Simulation summary

Q: What does DFT-r2SCAN give for ZnGaON (Pca2₁)?
A: The rms displacement at 298 K (Zn, a) is 0.078 Å, the rms displacement at 298 K (Zn, b) is 0.072 Å, the rms displacement at 298 K (Zn, c) is 0.082 Å, the rms displacement at 298 K (Ga, a) is 0.062 Å, the rms displacement at 298 K (Ga, b) is 0.065 Å and the rms displacement at 298 K (Ga, c) is 0.063 Å.

Task: estimate the DFT-r2SCAN result for Ca₃ZnON₂ (P4/mmm).
Answer: rms displacement at 298 K (N, c) 0.080 Å and rms displacement at 298 K (N, perpendicular to c) 0.083 Å

Task: estimate the r2SCAN+rVV10 result for Zn2SiTe4 (I-42m).
Answer: rms displacement at 298 K (Zn, c) 0.124 Å, rms displacement at 298 K (Zn, perpendicular to c) 0.122 Å, rms displacement at 298 K (Si, c) 0.096 Å, rms displacement at 298 K (Si, perpendicular to c) 0.111 Å, rms displacement at 298 K (Te, c) 0.111 Å and rms displacement at 298 K (Te, perpendicular to c) 0.108 Å

Q: What does DFT-r2SCAN give for Ba₂Y₂CuPtO₈ (Pnma)?
A: The rms displacement at 298 K (O, a) is 0.088 Å, the rms displacement at 298 K (O, b) is 0.085 Å and the rms displacement at 298 K (O, c) is 0.084 Å.

Task: estimate the DFT-r2SCAN result for CaRuO4 (P-1).
Answer: rms displacement at 298 K (Ca, a) 0.097 Å, rms displacement at 298 K (Ca, b) 0.088 Å, rms displacement at 298 K (Ca, c) 0.087 Å, rms displacement at 298 K (Ru, a) 0.075 Å, rms displacement at 298 K (Ru, b) 0.075 Å and rms displacement at 298 K (Ru, c) 0.081 Å

Q: What does DFT-r2SCAN give for LaCdSbO (P4/nmm)?
A: The rms displacement at 298 K (La, c) is 0.096 Å, the rms displacement at 298 K (La, perpendicular to c) is 0.085 Å, the rms displacement at 298 K (Cd, c) is 0.141 Å, the rms displacement at 298 K (Cd, perpendicular to c) is 0.108 Å, the rms displacement at 298 K (Sb, c) is 0.103 Å and the rms displacement at 298 K (Sb, perpendicular to c) is 0.107 Å.

Q: What does DFT-r2SCAN give for ZnAlF₅·2H₂O (Imma)?
A: The rms displacement at 298 K (F, a) is 0.095 Å, the rms displacement at 298 K (F, b) is 0.112 Å and the rms displacement at 298 K (F, c) is 0.117 Å.

Task: estimate the DFT-r2SCAN result for Sc₃AsSe₂ (Immm).
Answer: rms displacement at 298 K (Sc, a) 0.091 Å, rms displacement at 298 K (Sc, b) 0.090 Å, rms displacement at 298 K (Sc, c) 0.089 Å, rms displacement at 298 K (As, a) 0.075 Å, rms displacement at 298 K (As, b) 0.076 Å and rms displacement at 298 K (As, c) 0.078 Å

Q: What does DFT-r2SCAN give for Mg₃Hf₂ZrN₆ (C2/m)?
A: The rms displacement at 298 K (Mg, a) is 0.077 Å, the rms displacement at 298 K (Mg, b) is 0.077 Å, the rms displacement at 298 K (Mg, c) is 0.068 Å, the rms displacement at 298 K (Hf, a) is 0.051 Å, the rms displacement at 298 K (Hf, b) is 0.051 Å and the rms displacement at 298 K (Hf, c) is 0.060 Å.

Q: What does DFT-r2SCAN give for NaCuZr₂F₁₁ (P-1)?
A: The rms displacement at 298 K (Na, a) is 0.116 Å, the rms displacement at 298 K (Na, b) is 0.128 Å, the rms displacement at 298 K (Na, c) is 0.191 Å, the rms displacement at 298 K (Cu, a) is 0.084 Å, the rms displacement at 298 K (Cu, b) is 0.099 Å and the rms displacement at 298 K (Cu, c) is 0.085 Å.

Task: estimate the DFT-r2SCAN result for La2Fe2S5 (Cmc21).
Answer: rms displacement at 298 K (La, a) 0.075 Å, rms displacement at 298 K (La, b) 0.088 Å, rms displacement at 298 K (La, c) 0.092 Å, rms displacement at 298 K (Fe, a) 0.106 Å, rms displacement at 298 K (Fe, b) 0.108 Å and rms displacement at 298 K (Fe, c) 0.117 Å

Q: What does r2SCAN+U give for SrZnNi(PO₄)₂ (P-1)?
A: The rms displacement at 298 K (O, a) is 0.089 Å, the rms displacement at 298 K (O, b) is 0.094 Å and the rms displacement at 298 K (O, c) is 0.094 Å.

Task: estimate the DFT-r2SCAN result for La₃Re₂O₁₀ (C2/m).
Answer: rms displacement at 298 K (La, a) 0.081 Å, rms displacement at 298 K (La, b) 0.071 Å, rms displacement at 298 K (La, c) 0.082 Å, rms displacement at 298 K (Re, a) 0.057 Å, rms displacement at 298 K (Re, b) 0.058 Å and rms displacement at 298 K (Re, c) 0.065 Å

Task: estimate the DFT-r2SCAN result for melilite-type Sr₂ZnGe₂OS₆.
Answer: rms displacement at 298 K (O, c) 0.101 Å, rms displacement at 298 K (O, perpendicular to c) 0.117 Å, rms displacement at 298 K (S, c) 0.097 Å and rms displacement at 298 K (S, perpendicular to c) 0.109 Å

Q: What does r2SCAN+rVV10 give for Rb₂CoS₂ (Ibam)?
A: The rms displacement at 298 K (S, a) is 0.144 Å, the rms displacement at 298 K (S, b) is 0.141 Å and the rms displacement at 298 K (S, c) is 0.122 Å.

Q: What does r2SCAN+U give for Mg₂MnHfO₆ (R3)?
A: The rms displacement at 298 K (O, c) is 0.071 Å and the rms displacement at 298 K (O, perpendicular to c) is 0.067 Å.